| compound | symmetry | theory | remark | highest Γ-point phonon frequency [cm-1] |
|---|---|---|---|---|
| Ga3PAsBi | Imm2 | PET-OMAD-S (machine-learned potential) | without LO-TO splitting | 317 |
| Al3RhRu2 | Cmmm | PBEsol | without LO-TO splitting | 350 |